Simulation summary

Crystal & Symmetry & Case & Method & Remark & Result \\
\hline
As1 Ba1 Li1 & P6_3/mmc & - & PBEsol & doubtful & me* 0.37 m_e \\
Ni1 Ta1 & P4/nmm & under biaxial strain of +1.5% in the (001) plane & vdW-DF & - & mean atomic volume 15.1 Å³/atom \\
Bi5 O8 S1 Sb1 & P1 & - & optPBE-vdW & - & calculated E_gap 1.70 eV \\
SrPtSb-type BaPtAs & - & - & r²SCAN & - & heat of formation -1.14 eV atom⁻¹ \\
HfNbTi2N2 & Pm & - & r²SCAN & - & ⟨d⟩ from the Nb site to its 3 NNs 2.183 angstrom \\
MoWO4 & P4/mmm & - & LDA & doubtful: it includes the strain energy of another functional's geometry & excess enthalpy over a mechanical mixture of Fm-3m MoO2 and Fm-3m WO2 -7.376 meV atom⁻¹ \\
Au1 Zn1 Zr2 & Pmm2 & - & HSE06 & doubtful: it includes the strain energy of another functional's geometry & heat of formation -0.34 eV atom⁻¹ \\
TaW3C2N2 & P3m1 & - & PBEsol & without LO-TO splitting & highest phonon wavenumber at q = 0 (without LO–TO splitting) 694 cm⁻¹ \\
Al6 In1 P7 & R3m & - & r²SCAN & - & calculated E_gap 1.35 eV \\
Mn1 Nb1 Te4 & P2/m & cell parameters taken from IrMnTe4 & r2SCAN+SOC & - & magnetization M 0.72 μB/atom \\
Cs3 Cu1 Rb2 Sb2 & R-3m & strained +4.5% in shear between [0001] and [11-20] & LDA & - & calculated E_gap 0.71 eV \\
Ag3 Cu1 Ni1 & Cm & - & r²SCAN & - & mean atomic volume 14.7 Å³/atom \\
WRu3N4 & P3m1 & on the lattice of WMo3N4 & PBEsol & - & average nearest-neighbor distance ⟨dNN⟩ 2.003 angstrom; ⟨d⟩ from the Ru site to its 4 NNs 2.000 angstrom \\
As1 B5 N4 & I-4 & cell parameters taken from B5N4P & RS-DDH & - & calculated lowest direct bandgap 4.807 eV \\
Co1 Fe1 Sb1 & P4/nmm & - & LDA & - & electronic DOS in a window of about ±0.2 eV centered on the Fermi energy 1.316 states/eV per atom; near-EF spin polarization -51.48 %; largest on-site spin moment 2.340 μB \\
Ba1 Bi1 I1 O2 & I4mm & strained +4.5% in shear between [100] and [001] & r²SCAN & - & average nearest-neighbor distance ⟨dNN⟩ 2.589 angstrom; shortest Bi–neighbor distance in the first coordination shell 2.238 angstrom; distance from Bi to its farthest first-shell neighbor 2.294 angstrom \\